Computed values

We ran DFT-HSE06 on RhCoNiAl3 in P3m1 (remark: doubtful) and found that its formation energy from the elements is -0.90 eV atom⁻¹.